Simulation summary

According to r2SCAN+rVV10, CsPr(CO3)2 [C2/c] has a mean surface energy of the equilibrium shape of 0.51 J/m², a share of the equilibrium shape on its main form of face of 34 %, a flatness of the equilibrium shape of 1.32, an elongation of the equilibrium shape of 1.03, a sphericity of the equilibrium shape of 0.89 and a formation energy of a 5 nm particle of -2.252 eV per atom.
At the r2SCAN+rVV10 level, MgMnTe2 [Pna21] shows a mean surface energy of the equilibrium shape of 0.50 J/m², a share of the equilibrium shape on its main form of face of 22 %, a flatness of the equilibrium shape of 1.03 and a formation energy of a 5 nm particle of -0.649 eV per atom.